Computed values

Formula  Symmetry  System  Functional  Remark  Result
Si (silicon)  -  Ge_i center, charge +1, spin 1/2, about C3v symmetry, nucleus: Si with 4 Si at 2.35 to 2.36 Å, 5.76 Å from the atom with the most spin, mean of 3 alike  HSE06  this charge is never the stable one; probably depends on the cell's size  spin density integrated over the atom's Voronoi cell 0.004 electrons; spin-up minus spin-down s occupation in the atom's PAW sphere 0.003 electrons
4H-SiC  P63mc  vacancy of C next to a vacancy of C, 4H polytype, charge +1, spin 1/2, on the hexagonal site of C and the quasi-cubic site of C, about Cs symmetry, nucleus: Si with 3 C at 1.87 to 1.91 Å and 1 Si at 2.62 Å, with the most spin, mean of 2 alike  r²SCAN on HSE06 geometries  -  spin density integrated over the atom's Voronoi cell 0.232 electrons
α-quartz silica  P3221, #154  O_i center, charge +1, spin 1/2, about C1 symmetry, nucleus: Si with 4 O at 1.60 to 1.64 Å, 3.92 Å from the atom with the most spin  PBEsol on HSE06 geometries  -  spin density integrated over the atom's Voronoi cell 0.000 electrons
beta-silicon nitride  -  Sb_N center, charge +1, spin 1/2, on the N site with 3 Si at a mean 1.74 Å, about Cs symmetry, nucleus: Si with 3 N at 1.72 to 1.77 Å and 1 Sb at 2.41 Å, 2.41 Å from the atom with the most spin, mean of 2 alike  HSE06  this charge is never the stable one  spin density integrated over the atom's Voronoi cell 0.017 electrons; spin-up minus spin-down s occupation in the atom's PAW sphere -0.001 electrons; integrated p spin density inside the atomic PAW sphere 0.001 electrons; d-projected spin magnetization within the atom's PAW sphere 0.003 electrons
m-hafnium oxide  -  H_i–H_i, charge -1, spin 1/2, about Ci symmetry, nucleus: Hf with 7 O at 2.04 to 2.25 Å, 4.39 Å from the atom with the most spin, mean of 2 alike  PBEsol on HSE06 geometries  this charge is never the stable one  spin density integrated over the atom's Voronoi cell 0.010 electrons